Task: estimate the r²SCAN result for monoclinic In$_3$GaN$_2$Sb$_2$ (Cm) (remark: doubtful: differences from other cells or methods may come from unequal k-meshes, smearings or other settings).
Answer: Γ-point frequency of the computational cell's topmost phonon branch 516.4 1/cm